Calculations on the Zr-Ta-Ga compound ZrTa₂Ga₄ (I4/mmm) with DFT-PBEsol yield a phonon-limited resistivity at 300 K of 36.2 μΩ cm.